First-principles data

r²SCAN+rVV10 run on C13H13CuN3O3 (space group P2_1) finished: average Bader volume per N atom = 14.1 Å^3, average Bader volume per H atom = 6.5 Å^3, average Bader volume per Cu atom = 9.3 Å^3, average Bader volume per C atom = 10.4 Å^3, average Bader volume per O atom = 14.5 Å^3
r²SCAN run on K2RuW3O12 (space group R-3m) finished: volume per atom = 15.0 Å^3/atom
r²SCAN run on TiNb5 (space group Cmmm) finished: average Bader volume per Ti atom = 12.3 Å^3, average Bader volume per Nb atom = 19.0 Å^3
r²SCAN run on Ti4NbIn3 (space group I4/mmm) finished: avg. Im ε_inter for λ from 800 to 2500 nm = 37
r²SCAN+rVV10 run on ZnInAsSe (space group R3m) finished: Zn-site V_zz = -3.07 ×10²¹ V/m², EFG asymmetry (Zn) = 0.00, absolute value of eQV_zz/h at the zinc nucleus = 9.05 MHz, highest zero-field quadrupole resonance frequency of the Zn nuclei = 2.71 MHz, In-site V_zz = 10.2 ×10²¹ V/m², EFG asymmetry (In) = 0.00
r²SCAN run on BaPdCu5P2 (space group P4/mmm) finished: ⟨q_Bader⟩(Ba) = 1.35 e, ⟨q_Bader⟩(Pd) = -0.46 e, ⟨q_Bader⟩(Cu) = 0.19 e, ⟨q_Bader⟩(P) = -0.91 e
r²SCAN run on Dy2Fe12P7 (space group Pm) finished: partial DOS of Dy 5d states at E_F per eV and Dy atom = 0.30, partial DOS of Fe 3d states at E_F per eV and Fe atom = 0.67, partial DOS of P 3p states at E_F per eV and P atom = 0.12
r²SCAN run on CaNi4Cu8 (space group I4/mmm) (remark: metallic, and in good metals electrons carry most of the heat) finished: K/G = 2.43, v_l = 5.23 km/s, speed of sound (transverse waves) = 2.70 km/s, mean acoustic wave velocity = 3.02 km/s, Debye temperature θ_D = 387 K, glass limit of κ_lat = 1.1 W m-1 K-1
r²SCAN run on Ru2NbGe (space group I4/mmm) finished: volume-specific absorption cross-section σ_abs/V of a small sphere in H₂O (400–700 nm) = 5.3 μm²/μm³, volume-specific absorption cross-section σ_abs/V of a small sphere in H₂O (700–1350 nm) = 3.0 μm²/μm³
r²SCAN run on SrYbAl3O7 (space group Cmm2) finished: volume per atom = 12.8 Å^3/atom
r²SCAN+rVV10 run on C28H24N8O10Zn (space group P-1) finished: m*_h (2° off [11−1]) = 8.8 m0, m*_h (6° off [1−1−1]) = 28 m0
r²SCAN run on MgRhAs (space group P4/nmm) finished: CIE L* = 65, a* value = 8, yellowness (b*) = -2, C* value in CIELAB color space = 9